DFT results

crystal & symmetry & case & theory & remark & result \\
\hline
AgGa$_3$As$_2$Se$_2$ & P$\bar{4}$m2, no. 115 & electrons in the conduction band & r2SCAN + SOC & The undoped crystal's own electrons and holes change the coefficient by 10 μV/K or more up to 10¹⁸ per cm³ at 900 K, and the second set's often at heavier doping and lower temperature too. Those values hang on the gap, and on giving electrons and holes the same relaxation time. r2SCAN usually makes a gap too narrow. HSE06 gives these bands a gap of 0.87 eV & Seebeck coefficient at 900 K and a carrier concentration of 1e+18 cm⁻³ -198 uV/K; Seebeck coefficient at 900 K and a carrier concentration of 1e+19 cm⁻³ -150 uV/K \\
MgAgAs-type LuNiSb & - & hole-type charge carriers & r2SCAN + SOC & The undoped crystal's own electrons and holes change the coefficient by 10 μV/K or more up to 10¹⁸ per cm³ at 300 K, up to 10¹⁹ at 600 K and up to 10²⁰ at 900 K, and the second set's often at heavier doping and lower temperature too. Those values hang on the gap, and on giving electrons and holes the same relaxation time. HSE06 gives these bands a gap of 0.31 eV & Seebeck coefficient at 900 K and a carrier concentration of 1e+18 cm⁻³ 39 uV/K; Seebeck coefficient at 900 K and a carrier concentration of 1e+19 cm⁻³ 76 uV/K; Seebeck coefficient at 900 K and a carrier concentration of 1e+20 cm⁻³ 194 uV/K; Seebeck coefficient at 900 K and a carrier concentration of 1e+21 cm⁻³ 84 uV/K \\
Zr$_3$Pd$_4$Bi$_4$ & I$\bar{4}$2m, no. 121 & electrons in the conduction band & r2SCAN + SOC & The undoped crystal's own electrons and holes change the coefficient by 10 μV/K or more up to 10¹⁸ per cm³ at 600 K and up to 10¹⁹ at 900 K, and the second set's often at heavier doping and lower temperature too. Those values hang on the gap, and on giving electrons and holes the same relaxation time. HSE06 gives these bands a gap of 0.54 eV & Seebeck coefficient at 900 K and a carrier concentration of 1e+18 cm⁻³ -125 uV/K; Seebeck coefficient at 900 K and a carrier concentration of 1e+19 cm⁻³ -243 uV/K; Seebeck coefficient at 900 K and a carrier concentration of 1e+20 cm⁻³ -258 uV/K; Seebeck coefficient at 900 K and a carrier concentration of 1e+21 cm⁻³ -134 uV/K \\
Mg2SnSiP4 & I-4 & electrons & HSE06 + SOC & - & Seebeck coefficient at 900 K and a carrier concentration of 1e+18 cm⁻³ -644 uV/K; Seebeck coefficient at 900 K and a carrier concentration of 1e+19 cm⁻³ -447 uV/K; Seebeck coefficient at 900 K and a carrier concentration of 1e+20 cm⁻³ -262 uV/K; Seebeck coefficient at 900 K and a carrier concentration of 1e+21 cm⁻³ -118 uV/K \\
CaS2O7 & P-1 & holes & r2SCAN + SOC & The holes are so heavy that they may hop rather than move in bands, which the calculation assumes & Seebeck coefficient at 900 K and a carrier concentration of 1e+18 cm⁻³ 856 uV/K; Seebeck coefficient at 900 K and a carrier concentration of 1e+19 cm⁻³ 658 uV/K; Seebeck coefficient at 900 K and a carrier concentration of 1e+20 cm⁻³ 460 uV/K; Seebeck coefficient at 900 K and a carrier concentration of 1e+21 cm⁻³ 263 uV/K \\
ordered Cd$_{0.5}$Zn$_{0.5}$Te & Cm, no. 8 & electrons in the conduction band & HSE06 + SOC & - & Seebeck coefficient at 900 K and a carrier concentration of 1e+18 cm⁻³ -361 uV/K; Seebeck coefficient at 900 K and a carrier concentration of 1e+19 cm⁻³ -178 uV/K; Seebeck coefficient at 900 K and a carrier concentration of 1e+20 cm⁻³ -74 uV/K \\
ZnTe & F-43m & holes & r2SCAN + SOC & - & Seebeck coefficient at 900 K and a carrier concentration of 1e+18 cm⁻³ 607 uV/K; Seebeck coefficient at 900 K and a carrier concentration of 1e+19 cm⁻³ 410 uV/K; Seebeck coefficient at 900 K and a carrier concentration of 1e+20 cm⁻³ 222 uV/K; Seebeck coefficient at 900 K and a carrier concentration of 1e+21 cm⁻³ 87 uV/K \\
Lu$_2$Ti$_2$O$_7$ & C2/m, no. 12 & electrons in the conduction band & r2SCAN + SOC & The electrons are so heavy that they may hop rather than move in bands, which the calculation assumes & Seebeck coefficient at 900 K and a carrier concentration of 1e+18 cm⁻³ -871 uV/K; Seebeck coefficient at 900 K and a carrier concentration of 1e+19 cm⁻³ -672 uV/K; Seebeck coefficient at 900 K and a carrier concentration of 1e+20 cm⁻³ -474 uV/K; Seebeck coefficient at 900 K and a carrier concentration of 1e+21 cm⁻³ -275 uV/K \\
TaO(PO$_4$) & Pnma, no. 62 & hole-type charge carriers & r2SCAN + SOC & - & Seebeck coefficient at 900 K and a carrier concentration of 1e+18 cm⁻³ 771 uV/K; Seebeck coefficient at 900 K and a carrier concentration of 1e+19 cm⁻³ 573 uV/K; Seebeck coefficient at 900 K and a carrier concentration of 1e+20 cm⁻³ 374 uV/K; Seebeck coefficient at 900 K and a carrier concentration of 1e+21 cm⁻³ 171 uV/K \\
Bi$_2$ZnPdO$_6$ & R3, no. 146 & electrons in the conduction band & r2SCAN + SOC & The undoped crystal's own electrons and holes change the coefficient by 10 μV/K or more up to 10¹⁹ per cm³ at 900 K, and the second set's often at heavier doping and lower temperature too. Those values hang on the gap, and on giving electrons and holes the same relaxation time. r2SCAN usually makes a gap too narrow. HSE06 gives these bands a gap of 1.74 eV & Seebeck coefficient at 900 K and a carrier concentration of 1e+18 cm⁻³ -446 uV/K; Seebeck coefficient at 900 K and a carrier concentration of 1e+19 cm⁻³ -470 uV/K; Seebeck coefficient at 900 K and a carrier concentration of 1e+20 cm⁻³ -290 uV/K; Seebeck coefficient at 900 K and a carrier concentration of 1e+21 cm⁻³ -116 uV/K \\
BaScS$_2$F & P4/mmm, no. 123 & hole-type charge carriers & HSE06 + SOC & - & Seebeck coefficient at 900 K and a carrier concentration of 1e+18 cm⁻³ 625 uV/K; Seebeck coefficient at 900 K and a carrier concentration of 1e+19 cm⁻³ 428 uV/K; Seebeck coefficient at 900 K and a carrier concentration of 1e+20 cm⁻³ 243 uV/K; Seebeck coefficient at 900 K and a carrier concentration of 1e+21 cm⁻³ 123 uV/K \\
half-Heusler ErPdSb & - & electrons in the conduction band & HSE06 & - & Seebeck coefficient at 900 K and a carrier concentration of 1e+18 cm⁻³ 63 uV/K; Seebeck coefficient at 900 K and a carrier concentration of 1e+19 cm⁻³ -104 uV/K; Seebeck coefficient at 900 K and a carrier concentration of 1e+20 cm⁻³ -291 uV/K; Seebeck coefficient at 900 K and a carrier concentration of 1e+21 cm⁻³ -122 uV/K \\